Simulation summary

Compound, Symmetry, Case, Theory, net magnetic moment μ [μB per atom]
CoHgF₂, "R-3m, no. 166", spins up-up-down-down, LDA, 0.0